Calculated properties

second transition state in the aqueous oxidation of the Si-Ge bond of SiH2(GeH3)-GeH3 (a cluster model of SiGe) by ClO⁻, 3 further explicit waters, etchant at 1 mol/L, multistep oxidation; at this point: Ge-O forms, Si-Ge breaks and O-Cl breaks by B3LYP-D4/C-PCM → silicon–germanium separation along the bond to the leaving group 2.471 Å, imaginary frequency magnitude 301 cm-1
the second transition state in the aqueous cleavage of the Si-Ge bond of SiH2(GeH3)-GeH3 (a cluster model of SiGe) by water (helped by H3PO4), 3 further explicit waters, etchant at 1 mol/L, direct path with no adduct; at this point: 3 H transfers by B3LYP-D4/C-PCM → silicon–germanium separation along the bond to the leaving group 3.532 Å, imaginary frequency magnitude 521 cm-1
the first transition state in the aqueous cleavage of the Si-Ge bond of Si(OSiH3)(GeH3)2-GeH3 (a cluster model of SiGe under its native oxide) by HF2⁻, 3 further explicit waters, etchant at 1 mol/L, associative path; at this point: Si-F forms and 2 H transfers by B3LYP-D4/C-PCM → silicon–germanium separation along the bond to the leaving group 2.389 Å, imaginary frequency magnitude 274 cm-1, forming Si–F bond distance 2.591 Å, angle between the forming bond and the leaving-group bond 78 degrees
the second transition state in the aqueous cleavage of the Si-Ge bond of Si(GeH3)(OH)2-GeH3 (a cluster model of SiGe) by HCl, 3 further explicit waters, etchant at 1 mol/L, its parts already together, direct path with no adduct; at this point: 2 H transfers by B3LYP-D4/C-PCM → silicon–germanium separation along the bond to the leaving group 4.171 Å, imaginary frequency magnitude 958 cm-1
the second intermediate in the aqueous oxidation of the Si-Ge bond of SiH2(OH)-GeH3 (a cluster model of SiGe) by peracetic acid, 3 further explicit waters, etchant at 1 mol/L, multistep oxidation; at this point: adduct by B3LYP-D4/C-PCM → silicon–germanium separation along the bond to the leaving group 2.393 Å
third transition state in the aqueous cleavage of the Si-Ge bond of Si(OSiH3)(GeH3)2-GeH3 (a cluster model of SiGe under its native oxide) by OH⁻, 3 further explicit waters, etchant at 1 mol/L, associative path; at this point: H transfer by B3LYP-D4/C-PCM → silicon–germanium separation along the bond to the leaving group 4.049 Å, imaginary frequency magnitude 1346 cm-1
the third transition state in the aqueous cleavage of the Si-Ge bond of Si(GeH3)(OH)2-GeH3 (a cluster model of SiGe) by HF with HCl, 3 further explicit waters, etchant at 1 mol/L, its parts already together, associative path; at this point: 2 H transfers by B3LYP-D4/C-PCM → silicon–germanium separation along the bond to the leaving group 4.120 Å, imaginary frequency magnitude 812 cm-1
second transition state for Si–Ge bond breaking in SiGe etching by liquid water (cluster model SiH(GeH3)2-GeH3), 3 further explicit waters, in pure water, associative path; at this point: Si-Ge breaks by B3LYP-D4/C-PCM → silicon–germanium separation along the bond to the leaving group 3.207 Å, imaginary frequency magnitude 55 cm-1
intermediate in the aqueous cleavage of the Si-Ge bond of SiH2(GeH3)-GeH3 (a cluster model of SiGe) by water (helped by F⁻), 3 further explicit waters, etchant at 1 mol/L, direct path with no adduct; at this point: with the bond broken and a new group on the center by B3LYP-D4/C-PCM → silicon–germanium separation along the bond to the leaving group 5.133 Å, Si–O bond distance (new bond) 1.663 Å, angle between the newly bound group and the leaving group at the reaction center 57 degrees
SiGe model cluster SiH2(GeH3)-GeH3 at the second transition state of its silicon–germanium bond scission by HF in aqueous medium, 3 further explicit waters, etchant at 1 mol/L, associative path; at this point: Si-Ge breaks by B3LYP-D4/C-PCM → silicon–germanium separation along the bond to the leaving group 2.879 Å, imaginary frequency magnitude 69 cm-1
transition state in the aqueous oxidation of the Si-Ge bond of Si(GeH3)3-GeH3 (a cluster model of SiGe) by peracetic acid, 3 further explicit waters, etchant at 1 mol/L, one-step oxidation; at this point: Si-O forms, Ge-O forms, Si-Ge breaks, O-O breaks and H transfer by B3LYP-D4/C-PCM → silicon–germanium separation along the bond to the leaving group 2.496 Å, imaginary frequency magnitude 479 cm-1, forming Si–O bond distance 1.844 Å, angle between the forming bond and the leaving-group bond 71 degrees
first transition state in the aqueous oxidation of the Si-Ge bond of SiH-Ge at a corner of a ten-atom cage cut from silicon and capped with H, as on a (111) face, with Si elsewhere (a cluster model of SiGe) by H2O2, 3 further explicit waters, etchant at 1 mol/L, multistep oxidation; at this point: Si-O forms and 2 H transfers by B3LYP-D4/C-PCM → silicon–germanium separation along the bond to the leaving group 2.569 Å, imaginary frequency magnitude 510 cm-1, forming Si–O bond distance 1.963 Å, angle between the forming bond and the leaving-group bond 176 degrees
first reaction intermediate formed when the HF2⁻ ion cleaves the Si-Ge bond of SiH(GeH3)(SiH3)-GeH3 (a model cluster for SiGe) in aqueous solution, 3 further explicit waters, etchant at 1 mol/L, associative path; at this point: adduct by B3LYP-D4/C-PCM → silicon–germanium separation along the bond to the leaving group 2.572 Å, Si–F bond distance (new bond) 1.859 Å, angle between the newly bound group and the leaving group at the reaction center 176 degrees
gaseous Si(GeH3)Cl3, name: trichloro(germyl)silane by ωB97X-D3(BJ) → internuclear separation R(Si–Ge) 2.350 Å, distance between the central Si atom and a coordinating Cl atom 2.038 Å, chlorine–silicon–chlorine angle 108 degrees, chlorine–silicon–germanium angle 111 degrees
third activated complex of the reaction in which an aqueous NH2O⁻ ion breaks the silicon–germanium bond of the SiGe model compound Si(GeH3)(OH)2-GeH3, 3 further explicit waters, etchant at 1 mol/L, associative path; at this point: H transfer by B3LYP-D4/C-PCM → silicon–germanium separation along the bond to the leaving group 4.201 Å, imaginary frequency magnitude 1377 cm-1
second transition state for Si–Ge bond breaking in SiGe etching by liquid water (cluster model Si(GeH3)2F-GeH3), 3 further explicit waters, in pure water, associative path; at this point: Si-Ge breaks by B3LYP-D4/C-PCM → silicon–germanium separation along the bond to the leaving group 3.554 Å, imaginary frequency magnitude 42 cm-1
first reaction intermediate formed when the HF2⁻ ion cleaves the Si-Ge bond of Si(GeH3)2(OH)-GeH3 (a model cluster for SiGe) in aqueous solution, 3 further explicit waters, etchant at 1 mol/L, associative path; at this point: adduct by B3LYP-D4/C-PCM → silicon–germanium separation along the bond to the leaving group 2.400 Å, Si–F bond distance (new bond) 1.818 Å, angle between the newly bound group and the leaving group at the reaction center 88 degrees
second intermediate in the aqueous oxidation of the Si-Ge bond of SiH(OH)2-GeH3 (a cluster model of SiGe) by H2O2, 3 further explicit waters, etchant at 1 mol/L, multistep oxidation; at this point: adduct by B3LYP-D4/C-PCM → silicon–germanium separation along the bond to the leaving group 2.401 Å
first transition state in the aqueous oxidation of the Si-Ge bond of Si(GeH3)(OH)2-GeH3 (a cluster model of SiGe) by HO2⁻, 3 further explicit waters, etchant at 1 mol/L, multistep oxidation; at this point: Si-O forms by B3LYP-D4/C-PCM → silicon–germanium separation along the bond to the leaving group 2.389 Å, imaginary frequency magnitude 84 cm-1, forming Si–O bond distance 2.422 Å, angle between the forming bond and the leaving-group bond 77 degrees
second intermediate in the aqueous cleavage of the Si-Ge bond of Si(GeH3)(OH)2-GeH3 (a cluster model of SiGe) by HF with H3O⁺, 3 further explicit waters, etchant at 1 mol/L, its parts already together, associative path; at this point: with the bond broken and a new group on the center by B3LYP-D4/C-PCM → silicon–germanium separation along the bond to the leaving group 4.209 Å, Si–F bond distance (new bond) 1.621 Å, angle between the newly bound group and the leaving group at the reaction center 83 degrees
the first transition state in the aqueous cleavage of the Si-Ge bond of Si(GeH3)(OH)2-GeH3 (a cluster model of SiGe) by HF2⁻ with NH4⁺, 3 further explicit waters, etchant at 1 mol/L, its parts already together, associative path; at this point: Si-F forms by B3LYP-D4/C-PCM → silicon–germanium separation along the bond to the leaving group 2.390 Å, imaginary frequency magnitude 79 cm-1, forming Si–F bond distance 2.227 Å, angle between the forming bond and the leaving-group bond 80 degrees
the intermediate in the aqueous oxidation of the Si-Ge bond of Si(GeH3)(OH)2-GeH3 (a cluster model of SiGe) by H2O2 with H3O⁺, 3 further explicit waters, etchant at 1 mol/L, its parts already together, multistep oxidation; at this point: adduct by B3LYP-D4/C-PCM → silicon–germanium separation along the bond to the leaving group 2.402 Å
first reaction intermediate formed when the HF2⁻ ion cleaves the Si-Ge bond of Si(OH)3-GeH3 (a model cluster for SiGe) in aqueous solution, 3 further explicit waters, etchant at 1 mol/L, associative path; at this point: adduct by B3LYP-D4/C-PCM → silicon–germanium separation along the bond to the leaving group 2.401 Å, Si–F bond distance (new bond) 1.773 Å, angle between the newly bound group and the leaving group at the reaction center 86 degrees
the third transition state in the aqueous cleavage of the Si-Ge bond of Si(OSiH3)3-GeH3 (a cluster model of SiGe under its native oxide) by water, 3 further explicit waters, in pure water, associative path; at this point: H transfer by B3LYP-D4/C-PCM → silicon–germanium separation along the bond to the leaving group 4.367 Å, imaginary frequency magnitude 758 cm-1
second transition state for Si–Ge bond breaking in SiGe etching by liquid water (cluster model SiH(OH)2-GeH3), 3 further explicit waters, in pure water, associative path; at this point: Si-Ge breaks by B3LYP-D4/C-PCM → silicon–germanium separation along the bond to the leaving group 3.253 Å, imaginary frequency magnitude 90 cm-1
the first transition state in the aqueous cleavage of the Si-Ge bond of SiH(GeH3)(SiH3)-GeH3 (a cluster model of SiGe) by OH⁻, 3 further explicit waters, etchant at 1 mol/L, direct path with no adduct; at this point: Si-O forms, Si-Ge breaks and H transfer by B3LYP-D4/C-PCM → silicon–germanium separation along the bond to the leaving group 2.433 Å, imaginary frequency magnitude 102 cm-1, forming Si–O bond distance 2.496 Å, angle between the forming bond and the leaving-group bond 176 degrees
third transition state in the aqueous cleavage of the Si-Ge bond of SiH2(OH)-GeH3 (a cluster model of SiGe) by water, 3 further explicit waters, in pure water, associative path; at this point: 2 H transfers by B3LYP-D4/C-PCM → silicon–germanium separation along the bond to the leaving group 4.132 Å, imaginary frequency magnitude 1243 cm-1
the second transition state in the aqueous cleavage of the Si-Ge bond of Si(OH)3-GeH3 (a cluster model of SiGe) by HF, 3 further explicit waters, etchant at 1 mol/L, associative path; at this point: Si-Ge breaks by B3LYP-D4/C-PCM → silicon–germanium separation along the bond to the leaving group 3.176 Å, imaginary frequency magnitude 73 cm-1
intermediate 2 of the SiHF2-GeH3 + HF2⁻ reaction in water (Si–Ge scission, cluster model of SiGe), 3 further explicit waters, etchant at 1 mol/L, associative path; at this point: adduct by B3LYP-D4/C-PCM → silicon–germanium separation along the bond to the leaving group 2.472 Å
first intermediate in the aqueous cleavage of the Si-Ge bond of Si(GeH3)F2-GeH3 (a cluster model of SiGe) by F⁻, 3 further explicit waters, etchant at 1 mol/L, associative path; at this point: adduct by B3LYP-D4/C-PCM → silicon–germanium separation along the bond to the leaving group 2.399 Å
the first intermediate in the aqueous cleavage of the Si-Ge bond of SiF3-GeH3 (a cluster model of SiGe) by OH⁻, 3 further explicit waters, etchant at 1 mol/L, associative path; at this point: adduct by B3LYP-D4/C-PCM → silicon–germanium separation along the bond to the leaving group 2.390 Å, Si–O bond distance (new bond) 1.873 Å, angle between the newly bound group and the leaving group at the reaction center 92 degrees
SiH2(OH)-Ge(SiH3)3 (SiGe cluster model) + F⁻ at TS1 of aqueous Si-Ge bond cleavage, 3 further explicit waters, etchant at 1 mol/L, associative path; at this point: Si-F forms by B3LYP-D4/C-PCM → silicon–germanium separation along the bond to the leaving group 2.394 Å, imaginary frequency magnitude 112 cm-1, forming Si–F bond distance 2.206 Å, angle between the forming bond and the leaving-group bond 82 degrees